Simulation summary

Sc4SnO in C2/c was studied in the RPA on formation and cohesion (on r2SCAN's orbitals) (remark: from white Sn), where its RPA formation energy equals -1.28 eV per atom.
Within r2SCAN, Ba2CuCoN2 in P21/m is found to have a net spin moment of 0.00 μB/atom.
Within r2SCAN, FeGa2AlN4 in P21 is found to have a volume of 11.2 A^3/atom.
MgCoSiO4 in Pnma was studied in r2SCAN+U, where its modulus of rigidity equals 70 GPa and its Young modulus equals 181 GPa.
a (2 1 1)-oriented Mn3Ni8Al5 surface in Pm-3m was studied in r2SCAN, where its γ_surf equals 2.13 J/m^2.
SrMn(CO3)2 in P21 was studied in r2SCAN+U, where its net spin moment equals 0.00 μB/atom.
Within r2SCAN+rVV10, Cu2TiO3(SeO3) in C2/m is found to have a highest magnetic moment on any atom of 0.68 μB, a saturation magnetisation μ_0M_s of 0.00 T and a lowest energy among non-FM spin configurations, referenced to FM of -2 meV per magnetic atom.
Within r2SCAN, TiCuSi in Pnma is found to have a formation energy per atom of -0.57 eV per atom.